Calculations on the orthorhombic Ir2Si(010)/rock-salt MgO(100) interface with r2SCAN+rVV10 with HSE06 band edges (remark: this method failed a lab check: a barrier's change between two metals on one substrate) yield an n-type SBH of 3.68 eV and a p-type SBH of 3.01 eV.
With r2SCAN+rVV10 with HSE06 band edges, we obtain for a Sn(100)/orthorhombic perovskite-structured LaScO3(100) stack an n-type SBH of 2.13 eV.
With r2SCAN with HSE06 band edges, we obtain for LaSi2/InAlP2(001) (remark: this method failed a lab check: a barrier's change between two contacts on one III–V crystal; this method failed a lab check: a barrier's change between two nitrides or other such compounds on Si or Ge) an n-type SBH of 1.04 eV and a p-type SBH of 1.19 eV.
With r2SCAN+rVV10 with HSE06 band edges, we obtain for the fcc Cu(110)/hexagonal LiO(11-20) interface (remark: this method failed a lab check: a barrier's change between two metals on one substrate) an n-type SBH of 1.40 eV and a p-type SBH of 2.96 eV.
Calculations on the C15 NdPt2(110)/cubic CdF2(110) interface with r2SCAN+rVV10 with HSE06 band edges (remark: this method failed a lab check: a barrier's change between two metals on one substrate; 4f levels left out) yield an n-type SBH of 0.242 eV and a p-type SBH of 4.98 eV.
Calculations on Sb(0001) on ZnO(10−10) (wurtzite structure) with r2SCAN+rVV10 with HSE06 band edges yield an n-type SBH of 0.388 eV.
Calculations on the cubic RuAl(110)/cubic TiPtSn(110) interface with r2SCAN+rVV10 with HSE06 band edges (remark: this method failed a lab check: a barrier's change between two metals on one substrate) yield an n-type SBH of 0.909 eV and a p-type SBH of 0.296 eV.
With r2SCAN+rVV10 with HSE06 band edges, we obtain for P63/mmc Ti2GaN(0001) on P63mc AlN(11-20), fit 4 (remark: this method failed a lab check: a barrier's change between two metals on one substrate) an n-type SBH of 2.15 eV and a p-type SBH of 3.49 eV.
Calculations on the trigonal Co2AlSi2(11-20)/monoclinic Y2S3(10-1) interface with r2SCAN+rVV10 with HSE06 band edges (remark: this method failed a lab check: a barrier's change between two metals on one substrate) yield an n-type SBH of 0.941 eV and a p-type SBH of 1.40 eV.
With r2SCAN+rVV10 with HSE06 band edges, we obtain for the fcc Ag(111)/perovskite GdGaO3(100) interface (remark: this method failed a lab check: a barrier's change between two metals on one substrate; 4f levels left out) an n-type SBH of 1.89 eV and a p-type SBH of 3.94 eV.
With r2SCAN+rVV10 with HSE06 band edges, we obtain for the hexagonal La(0001)/scheelite CaWO4(112) interface (remark: this method failed a lab check: a barrier's change between two metals on one substrate) an n-type SBH of 0.676 eV and a p-type SBH of 4.90 eV.
With r2SCAN+rVV10 with HSE06 band edges, we obtain for 1L-WSSe (Se side down) supported on Hf(10-10) (remark: this method failed a lab check: a barrier's change between two contacts, against spectra) an n-type SBH of 0.780 eV and a p-type SBH of 1.15 eV.
Calculations on Pm-3m ScAl3(100) on Fm-3m LiF(100) with r2SCAN+rVV10 with HSE06 band edges (remark: this method failed a lab check: a barrier's change between two metals on one substrate) yield an n-type SBH of 4.12 eV and a p-type SBH of 7.72 eV.
Calculations on I4/mcm CoSn2(101) on P-31m CaSb2O6(10-12) with r2SCAN+rVV10 with HSE06 band edges (remark: this method failed a lab check: a barrier's change between two metals on one substrate) yield an n-type SBH of 0.734 eV and a p-type SBH of 4.07 eV.
Calculations on the hexagonal ZrB2(0001)/cubic Li3Sb(111) interface, coincidence cell 3 with r2SCAN+rVV10 with HSE06 band edges (remark: this method failed a lab check: a barrier's change between two metals on one substrate) yield an n-type SBH of 1.15 eV and a p-type SBH of -0.118 eV.
Calculations on P63/mmc Ru(0001) on R-3m Sr3P2O8(0001) with r2SCAN+rVV10 with HSE06 band edges (remark: this method failed a lab check: a barrier's change between two metals on one substrate) yield an n-type SBH of 4.48 eV and a p-type SBH of 3.06 eV.